{"compound": "InMoO4", "space_group": "Cmmm", "method": "RPA@r2SCAN", "formation energy per atom [eV/atom]": -1.85}
{"compound": "In4Sb3P", "space_group": "Cm", "method": "PET-MAD-S 1.6 (machine-learned potential)", "G_Hill [GPa]": 21.25, "Hill Young's modulus E_H [GPa]": 55.41, "highest Gamma-point phonon wavenumber of the calculated cell [cm-1]": 280.8, "formation energy referenced to the P63mc phases of InSb and InP [meV atom⁻¹]": 40.41, "ν (Hill average)": 0.303, "Vickers hardness predicted by an empirical model [GPa]": 3.209}
{"compound": "AuRuSn4", "space_group": "P4/mmm", "method": "r²SCAN", "ρλ product along [001] [10⁻¹⁶ Ω m²]": 21.88}
{"compound": "CaMg3", "space_group": "Pm-3m", "method": "HSEsol", "remark": "without LO-TO splitting", "maximum zone-center phonon frequency (no LO-TO splitting) [cm-1]": 225}
{"compound": "Ni3PtSr2", "space_group": "R-3m", "method": "MACE-MPA-0 (machine-learned potential)", "second-order elastic constant C44 [GPa]": 36.14, "ν (Hill average)": 0.312, "polycrystalline P-wave velocity [km s⁻¹]": 4.027, "polycrystalline shear wave velocity [km s⁻¹]": 2.106, "Debye temperature from elastic constants [K]": 267.8}
{"compound": "AgCd2InO4", "space_group": "I-42m", "method": "r2SCAN+D4", "V/N [Å³/atom]": 16.1}
{"compound": "CaPt2SnTi", "space_group": "I-4m2", "method": "rev-vdW-DF2", "formation energy per atom [eV/atom]": -0.72}
{"compound": "AlNi3Zn3", "space_group": "R-3m", "method": "HSE", "theoretical bandgap [eV]": 0.00}
{"compound": "C2TiW2", "space_group": "Immm", "method": "DFT-LDA", "electronic density of states near the Fermi level (within about 0.2 eV) [states/eV per atom]": 0.405}
{"compound": "IrKSe2", "space_group": "P-3m1", "method": "HSE", "theoretical direct gap E_g,dir [eV]": 2.218, "hole effective mass m_h* harmonically averaged over directions [m₀]": 1.002}
{"compound": "AgNiSc2", "space_group": "Fm-3m", "method": "OFR2", "electronic density of states near the Fermi level (within about 0.2 eV) [states/eV per atom]": 0.743, "Fermi-surface average of v_F [10⁵ m/s]": 4.951}
{"compound": "Ti4C5", "space_group": "I4/m", "method": "DFT-LDA", "electronic density of states near the Fermi level (within about 0.2 eV) [states/eV per atom]": 0.366}
{"compound": "ordered Na0.5K0.5TlBr2", "space_group": "Cmmm", "method": "LAK", "V/N [Å³/atom]": 35.7}
{"compound": "HfS", "space_group": "P63/mmc", "method": "HSE", "frequency of the lowest Γ-point optical mode (negative values denote imaginary frequencies) [cm-1]": 124.7}
{"compound": "ordered MgS0.5Se0.5", "space_group": "R-3m", "method": "r²SCAN", "cell parameter a [Å]": 3.768, "c [Å]": 18.47, "density [g/cm3]": 3.502, "avg. NN distance r_NN [Å]": 2.648, "shortest Se nearest-neighbour distance [Å]": 2.699, "d_max from Se to its first coordination shell [Å]": 2.699}
{"compound": "GeN2Sr", "space_group": "I-42d", "method": "r²SCAN", "bulk modulus K [GPa]": 121}
{"compound": "B2BaO6Pb", "space_group": "R-3", "system": "biaxially strained by +3% in the (10-10) plane, cell otherwise fixed", "method": "GGA-PBEsol", "frequency of the lowest Γ-point optical mode (negative values denote imaginary frequencies) [cm-1]": 68.83, "relative permittivity ε_r (electronic contribution, averaged over directions)": 4.098, "directionally averaged long-wavelength refractive index": 2.024}
{"compound": "IrNb2Pt5", "space_group": "I4/mmm", "method": "LDA (VWN)", "remark": "doubtful: it includes the strain energy of another functional's geometry", "formation energy referenced to the Pm-3m phases of NbIr3 and NbPt3 [meV atom⁻¹]": -9.248}
{"compound": "CGe3Pb4", "space_group": "Amm2", "method": "r2SCAN+SOC", "theoretical bandgap [eV]": 0.00}
{"compound": "RbBeSb", "space_group": "P-6m2", "method": "AM05", "frequency of the lowest Γ-point optical mode (negative values denote imaginary frequencies) [cm-1]": 67.21}
{"compound": "CaPAs", "space_group": "P21/m", "method": "MACE-MPA-0 (machine-learned potential)", "highest Gamma-point phonon wavenumber of the calculated cell [cm-1]": 319.5}
{"compound": "B2Ga2P3Sb", "space_group": "R3m", "method": "mTASK", "hole effective mass m_h* harmonically averaged over directions [m₀]": 0.220}
{"compound": "As6PbSn5", "space_group": "Cm", "method": "HSE06+D3(BJ)", "theoretical bandgap [eV]": 0.26}
{"compound": "ClLiO2", "space_group": "Cmcm", "method": "r²SCAN", "remark": "without LO-TO splitting", "maximum zone-center phonon frequency (no LO-TO splitting) [cm-1]": 849}
{"compound": "CsHTe", "space_group": "P21/m", "method": "r2SCAN+D3(BJ)-ATM", "ε(0)": 5.5}
{"compound": "Ti4BO", "space_group": "P2/m", "method": "MACE-MPA-0 (machine-learned potential)", "frequency of the lowest Γ-point optical mode (negative values denote imaginary frequencies) [cm-1]": 144.1}
{"compound": "O4SnTi", "space_group": "Cmmm", "method": "PBE0", "highest Gamma-point phonon wavenumber of the calculated cell [cm-1]": 802.2}
{"compound": "RbScZnBrCl5", "space_group": "P1", "method": "r²SCAN", "remark": "doubtful", "electron band mass [m₀]": 2.09}
{"compound": "AgAuBaSe4Si", "space_group": "C2", "method": "HSE", "formation energy per atom [eV/atom]": -0.89}
{"compound": "AgBr6LiSn2", "space_group": "R3", "system": "using the NaLiSn2Br6 cell parameters", "method": "GGA-PBEsol", "remark": "without LO-TO splitting", "maximum zone-center phonon frequency (no LO-TO splitting) [cm-1]": 202}
{"compound": "Zn3Ge3P3Sb2As", "space_group": "Cm", "method": "MACE-MPA-0 (machine-learned potential)", "polycrystalline shear wave velocity [km s⁻¹]": 2.233, "Debye temperature from elastic constants [K]": 257.6}
{"compound": "AuCuMgSn", "space_group": "F-43m", "method": "r²SCAN", "V/N [Å³/atom]": 17.8}